DFT results

ωB97X-D3(BJ) run on the gas-phase insertion TaI5 + SiCl2 → Ta(SiCl2I)I4 finished: Ta-I distance (reacting bond in the first reactant) = 2.61 Å, Ta-I Mayer bond order (reacting bond in the first reactant) = 1.26, Hirshfeld charge on the Ta in the first reactant = 0.34 e
ωB97X-D3(BJ) run on post-reaction complex of the abstraction TaI5 + H → TaI4 + HI in the gas phase, spin multiplicity 2 finished: Ta-I distance (bond that the reaction breaks) = 2.92 Å, Ta-I Mayer bond order (bond that the reaction breaks) = 0.45, H-I distance (bond that the reaction forms) = 1.62 Å, H-I Mayer bond order (bond that the reaction forms) = 0.95
ωB97X-D3(BJ) run on the reactant complex of the gas-phase abstraction TaI5 + SiCl3 → TaI4 + SiCl3I, doublet finished: Ta-I distance (bond that the reaction breaks) = 2.65 Å, Ta-I Mayer bond order (bond that the reaction breaks) = 1.21, Si-I distance (bond that the reaction forms) = 4.16 Å, Si-I Mayer bond order (bond that the reaction forms) = 0.00
ωB97X-D3(BJ) run on gaseous TaI4, name: tantalum tetraiodide finished: Ta-I distance (center to ligand) = 2.589 Å, smallest I-Ta-I angle = 107 degrees, largest I-Ta-I angle = 114 degrees
ωB97X-D3(BJ) run on gaseous TaI3⁻, quartet, anion of: tantalum triiodide finished: Ta-I distance (center to ligand) = 2.691 Å, I-Ta-I angle = 119 degrees
ωB97X-D3(BJ) run on the reactant complex of the gas-phase ligand exchange TaI5 + BH3 → TaHI4 + BH2I, singlet finished: Ta-I distance (bond that the reaction breaks) = 2.72 Å, Ta-I Mayer bond order (bond that the reaction breaks) = 0.97, B-H distance (bond that the reaction breaks) = 1.20 Å, B-H Mayer bond order (bond that the reaction breaks) = 0.96, Ta-H distance (bond that the reaction forms) = 3.71 Å, Ta-H Mayer bond order (bond that the reaction forms) = 0.00
ωB97X-D3(BJ) run on homogeneous gas-phase protolytic reaction between TaBr5 and HI producing TaBr4I and HBr finished: Ta-I distance (new bond in the first product) = 2.61 Å, Ta-I Mayer bond order (new bond in the first product) = 1.29, Hirshfeld charge on the Ta in the first product = 0.45 e, H-Br distance (new bond in the second product) = 1.42 Å, H-Br Mayer bond order (new bond in the second product) = 0.99
ωB97X-D3(BJ) run on gaseous TaI, name: tantalum monoiodide (remark: a ground state's spin is unsure) finished: Ta-I distance = 2.620 Å
ωB97X-D3(BJ) run on gaseous TaI⁻, quartet, anion of: tantalum monoiodide finished: Ta-I distance = 2.757 Å